DFT results

Crystal & Functional & Remark & Result \\
\hline
a-Ge$_{33}$As$_{26}$Te$_{41}$ (at.%) & r2SCAN+rVV10 & a learned potential made the glass & density 5.241 g cm⁻³; elastic modulus 26.8 GPa; mean coordination number (MCN) 2.91; mean bond length ⟨d⟩ 2.594 Å; formation energy E$_{f}$ 0.0708 eV per atom \\
a-(MgO)$_{0.5}$(SiO$_{2}$)$_{0.5}$ & r2SCAN+rVV10 & a learned potential made the glass & density 2.738 g cm⁻³; elastic modulus 90.1 GPa; mean cation coordination number 4.40; mean bond length ⟨d⟩ 1.846 Å; formation energy E$_{f}$ -2.98 eV per atom \\
a-Si$_{5}$Te$_{50}$S$_{45}$ (at.%) & r2SCAN+rVV10 & a learned potential made the glass & density 4.251 g cm⁻³; elastic modulus 16.2 GPa; mean coordination number (MCN) 2.27; mean bond length ⟨d⟩ 2.493 Å; formation energy E$_{f}$ 0.0203 eV per atom \\
Ca$_{70}$Cu$_{30}$ metallic glass & r2SCAN meta-GGA & a learned potential made the glass & density 2.446 g cm⁻³; mean coordination number (MCN) 11.7; mean bond length ⟨d⟩ 3.518 Å; formation energy E$_{f}$ 0.0111 eV per atom \\
amorphous Zn60Si20W20 oxide & r2SCAN+rVV10 & a learned potential made the glass & density 5.297 g cm⁻³; elastic modulus 68.5 GPa; mean cation coordination number 4.40; mean bond length ⟨d⟩ 1.887 Å; formation energy E$_{f}$ -2.12 eV per atom \\
a-(TiO$_{2}$)$_{0.919}$(Bi$_{2}$O$_{3}$)$_{0.081}$ & r2SCAN+rVV10 & a learned potential made the glass & density 4.857 g cm⁻³; elastic modulus 110 GPa; mean cation coordination number 5.75; mean bond length ⟨d⟩ 2.013 Å; formation energy E$_{f}$ -3.06 eV per atom \\
a-Si$_{0.79}$B$_{0.21}$O$_{0.517}$N$_{0.919}$ & r2SCAN+rVV10 & a learned potential made the glass & density 2.723 g cm⁻³; elastic modulus 172 GPa; mean cation coordination number 3.78; mean bond length ⟨d⟩ 1.665 Å; formation energy E$_{f}$ -1.59 eV per atom \\
a-Ge$_{25}$Te$_{55}$Se$_{20}$ (at.%) & r2SCAN+rVV10 & a learned potential made the glass & density 5.066 g cm⁻³; elastic modulus 18.3 GPa; mean coordination number (MCN) 2.57; mean bond length ⟨d⟩ 2.600 Å; formation energy E$_{f}$ -0.00648 eV per atom \\
amorphous Hf73Lu11Si11Ta5 oxide & r2SCAN+rVV10 & a learned potential made the glass & density 8.771 g cm⁻³; elastic modulus 125 GPa; mean cation coordination number 6.12; mean bond length ⟨d⟩ 2.088 Å; formation energy E$_{f}$ -3.61 eV per atom \\
a-(TiO$_{2}$)$_{0.61}$(PbO)$_{0.39}$ & r2SCAN+rVV10 & a learned potential made the glass & density 6.033 g cm⁻³; elastic modulus 60.6 GPa; mean cation coordination number 5.55; mean bond length ⟨d⟩ 2.172 Å; formation energy E$_{f}$ -2.72 eV per atom \\
a-As$_{7}$Se$_{22}$S$_{71}$ (at.%) & r2SCAN+rVV10 & a learned potential made the glass & density 2.687 g cm⁻³; elastic modulus 10.7 GPa; mean coordination number (MCN) 2.07; mean bond length ⟨d⟩ 2.166 Å; formation energy E$_{f}$ 0.0753 eV per atom \\
amorphous Zr50Bi32Ti18 oxide & r2SCAN+rVV10 & a learned potential made the glass & density 6.314 g cm⁻³; elastic modulus 95.7 GPa; mean cation coordination number 5.94; mean bond length ⟨d⟩ 2.149 Å; formation energy E$_{f}$ -2.93 eV per atom \\
a-La13.6Hf13.2Zr10.9O49.9N12.5 & r2SCAN+rVV10 & a learned potential made the glass & density 7.077 g cm⁻³; elastic modulus 112 GPa; mean cation coordination number 6.15; mean bond length ⟨d⟩ 2.271 Å; formation energy E$_{f}$ -3.28 eV per atom \\
a-Si$_{0.57}$B$_{0.43}$O$_{0.647}$N$_{0.759}$ & r2SCAN+rVV10 & a learned potential made the glass & density 2.467 g cm⁻³; elastic modulus 137 GPa; mean cation coordination number 3.55; mean bond length ⟨d⟩ 1.600 Å; formation energy E$_{f}$ -1.73 eV per atom \\
a-(B$_{2}$O$_{3}$)$_{0.352}$(CaO)$_{0.31}$(SiO$_{2}$)$_{0.282}$(Al$_{2}$O$_{3}$)$_{0.056}$ & r2SCAN+rVV10 & a learned potential made the glass & density 2.408 g cm⁻³; elastic modulus 55.6 GPa; mean cation coordination number 4.12; mean bond length ⟨d⟩ 1.816 Å; formation energy E$_{f}$ -2.88 eV per atom \\
a-(Ta$_{2}$O$_{5}$)$_{0.347}$(TiO$_{2}$)$_{0.611}$(Bi$_{2}$O$_{3}$)$_{0.042}$ & r2SCAN+rVV10 & a learned potential made the glass & density 6.293 g cm⁻³; elastic modulus 97.7 GPa; mean cation coordination number 5.57; mean bond length ⟨d⟩ 1.969 Å; formation energy E$_{f}$ -3.05 eV per atom \\
a-Si$_{0.64}$Al$_{0.36}$O$_{1.324}$N$_{0.331}$ & r2SCAN+rVV10 & a learned potential made the glass & density 2.719 g cm⁻³; elastic modulus 129 GPa; mean cation coordination number 4.10; mean bond length ⟨d⟩ 1.716 Å; formation energy E$_{f}$ -2.58 eV per atom \\
a-Ga$_{15}$Ge$_{25}$Si$_{10}$S$_{50}$ (at.%) & a learned potential & - & density 3.190 g cm⁻³; number density 40.49 atoms/nm³; average CN 3.106 \\
a-Si$_{0.68}$Al$_{0.19}$Ca$_{0.13}$O$_{0.887}$N$_{0.592}$ & r2SCAN+rVV10 & a learned potential made the glass & density 2.790 g cm⁻³; elastic modulus 134 GPa; mean cation coordination number 4.35; mean bond length ⟨d⟩ 1.853 Å; formation energy E$_{f}$ -2.25 eV per atom \\
a-Si$_{0.69}$Ba$_{0.31}$O$_{1.25}$N$_{0.293}$ & r2SCAN+rVV10 & a learned potential made the glass & density 3.661 g cm⁻³; elastic modulus 67.1 GPa; mean cation coordination number 5.08; mean bond length ⟨d⟩ 2.203 Å; formation energy E$_{f}$ -2.72 eV per atom \\
a-(HfO$_{2}$)$_{0.6}$(TiO$_{2}$)$_{0.4}$ & r2SCAN+rVV10 & a learned potential made the glass & density 7.339 g cm⁻³; elastic modulus 138 GPa; mean cation coordination number 6.11; mean bond length ⟨d⟩ 2.041 Å; formation energy E$_{f}$ -3.56 eV per atom \\
Co$_{67}$Si$_{10}$B$_{23}$ metallic glass (at.%) & r2SCAN meta-GGA & a learned potential made the glass & density 7.763 g cm⁻³; mean coordination number (MCN) 11.9; mean bond length ⟨d⟩ 2.386 Å; formation energy E$_{f}$ -0.0539 eV per atom \\
a-Ta15.6Ge8.8La3.4Si3.4O68.7 & r2SCAN+rVV10 & a learned potential made the glass & density 5.839 g cm⁻³; elastic modulus 66.9 GPa; mean cation coordination number 5.21; mean bond length ⟨d⟩ 1.973 Å; formation energy E$_{f}$ -2.75 eV per atom \\
a-Si24.5Ba13.2O62.3 & r2SCAN+rVV10 & a learned potential made the glass & density 3.682 g cm⁻³; elastic modulus 55.1 GPa; mean cation coordination number 5.26; mean bond length ⟨d⟩ 2.227 Å; formation energy E$_{f}$ -3.13 eV per atom \\
a-(Al$_{2}$O$_{3}$)$_{0.574}$(MgO)$_{0.23}$(B$_{2}$O$_{3}$)$_{0.066}$(SiO$_{2}$)$_{0.131}$ & r2SCAN+rVV10 & a learned potential made the glass & density 2.965 g cm⁻³; elastic modulus 121 GPa; mean cation coordination number 4.40; mean bond length ⟨d⟩ 1.802 Å; formation energy E$_{f}$ -3.10 eV per atom \\
Co$_{84}$Hf$_{16}$ metallic glass (at.%) & r2SCAN meta-GGA & a learned potential made the glass & density 10.43 g cm⁻³; mean coordination number (MCN) 12.5; mean bond length ⟨d⟩ 2.608 Å; formation energy E$_{f}$ -0.0411 eV per atom \\
amorphous Ge41Te59 & r2SCAN+rVV10 & a learned potential made the glass & density 5.516 g cm⁻³; elastic modulus 27.0 GPa; mean coordination number (MCN) 2.84; mean bond length ⟨d⟩ 2.704 Å; formation energy E$_{f}$ 0.0546 eV per atom \\
a-Si$_{0.56}$Y$_{0.3}$Al$_{0.14}$O$_{1.78}$ & r2SCAN+rVV10 & a learned potential made the glass & density 3.406 g cm⁻³; elastic modulus 97.3 GPa; mean cation coordination number 4.79; mean bond length ⟨d⟩ 1.934 Å; formation energy E$_{f}$ -3.27 eV per atom \\
amorphous Si71Al29 oxynitride with 20% N & r2SCAN+rVV10 & a learned potential made the glass & density 2.570 g cm⁻³; elastic modulus 106 GPa; mean cation coordination number 4.03; mean bond length ⟨d⟩ 1.693 Å; formation energy E$_{f}$ -2.56 eV per atom \\
a-Hf$_{0.84}$Lu$_{0.16}$O$_{1.28}$N$_{0.427}$ & r2SCAN+rVV10 & a learned potential made the glass & density 9.778 g cm⁻³; elastic modulus 148 GPa; mean cation coordination number 6.16; mean bond length ⟨d⟩ 2.148 Å; formation energy E$_{f}$ -3.20 eV per atom \\
a-(SiO$_{2}$)$_{0.675}$(K$_{2}$O)$_{0.107}$(P$_{2}$O$_{5}$)$_{0.077}$(GeO$_{2}$)$_{0.142}$ & r2SCAN+rVV10 & a learned potential made the glass & density 2.479 g cm⁻³; elastic modulus 45.6 GPa; mean cation coordination number 4.55; mean bond length ⟨d⟩ 1.975 Å; formation energy E$_{f}$ -2.66 eV per atom \\
a-Ga$_{10}$Ge$_{18}$Sb$_{15}$Te$_{57}$ (at.%) & r2SCAN+rVV10 & a learned potential made the glass & density 5.562 g cm⁻³; elastic modulus 25.0 GPa; mean coordination number (MCN) 2.88; mean bond length ⟨d⟩ 2.750 Å; formation energy E$_{f}$ -0.0499 eV per atom \\